compound & symmetry & system & experimental value & theory & remark & ionisation energy [eV] \\
\hline
InS & - & sheet & - & HSE12s & - & 6.9 \\
IrS$_4$Sn & P2/m, no. 10 & 2D sheet, 2 layers & - & LDA & - & 5.8 \\
As$_2$B$_2$GaSb & Imm2, no. 44 & (100) slab, 3.5 Å film & - & LDA & - & 5.1 \\
Ti2Se3 & R-3c & (10-11) surface, 7.8 Å film & - & PBEsol & - & 4.8 \\
InGaAlP3 & Cmc21 & (110) surface, 11.6 Å film & - & r²SCAN & - & 5.6 \\
ZnBi2F12 & - & sheet & - & HISS & - & 13.0 \\
RbSbTe2 & R3m & (11-20) surface, 8.9 Å film & - & HISS & - & 4.6 \\
F$_6$KU & R$\bar{3}$, no. 148 & (11$\bar{2}$0) slab, 11.5 Å film & - & HSE06 & - & 8.7 \\
anatase TiO2 & I41/amd & (110) surface, 5.3 Å film & TiO2 (anatase, I41/amd): ionisation energy 7.3 eV (valence band maximum relative to vacuum) & WC & - & 7.2 \\
Hg$_4$Se$_2$Te$_3$Zn & Imm2, no. 44 & (100) slab, 8.9 Å film & - & r²SCAN & - & 5.2 \\
RaAg2SiSe4 & I222 & (001) surface, 4.2 Å film & - & HSE06 & - & 6.0 \\
Na2ThF6 & P-31m & (11-20) surface, 8.4 Å film & - & HSE06 & - & 8.6 \\
CdHgMgS$_3$ & Imm2, no. 44 & (010) slab, 8.2 Å film & - & r²SCAN & - & 6.1 \\
beta-barium hexafluorozirconate & - & (110) slab, 9.5 Å film & - & BEEF-vdW & - & 8.6 \\
CrLa$_2$O$_6$ & C2/c, no. 15 & (001) slab, 8.0 Å film & - & r2SCAN+rVV10 & - & 5.2 \\
Ga$_2$In$_2$Se$_3$Te & Pm, no. 6 & 2D sheet, 1 layer & - & HSE06+D3 & doubtful & 6.4 \\